Simulation summary

We ran PBEsol on the Ca-Y-Cu compound Ca2YCu3 (space group P4/mmm, #123) and found that its elastic constant C33 is 83.55 GPa, its elastic constant C44 is 24.76 GPa, its Drude plasma energy (mean over directions) is 4.785 eV, its Drude plasma energy (in the basal plane) is 5.270 eV, its Drude plasma energy (along c) is 3.625 eV and its resistivity times mean free path, ρλ (mean over directions) is 11.36 10⁻¹⁶ Ω m².

When Cs3RbS2 (space group P-4m2) is calculated with r2SCAN, the formation energy is -1.24 eV/atom.

When Al2PSb (space group Pmc2_1, #26) (-1.2% uniaxial strain along [001]) is calculated with r2SCAN, the volume is 24.5 Å³/atom.

When MgHg3Se2Te2 (space group Cmm2) is calculated with revPBE0, the theoretical band gap is 1.36 eV.

When NaH3N3C3O3Cl (space group R3m) is calculated with r2SCAN, the static dielectric constant is 4.1.

We ran HSE06 on scandium gallium nitride (ScGaN2) (space group P4mm, #99) (on the lattice of ScAlN2) and found that its theoretical band gap is 1.41 eV.

When scandium calcium bismuth oxide (ScCa2BiO6) (space group R3, #146) (+2.25% shear strain between [0001] and [11-20]) is calculated with GLLB-SC, the theoretical band gap is 4.42 eV.

We ran PET-OMat-S (machine-learned potential) on the Ta-Ni compound Ta3Ni (space group Pm-3n, #223) (remark: without LO-TO splitting) and found that its highest zone-center phonon is 259 cm-1.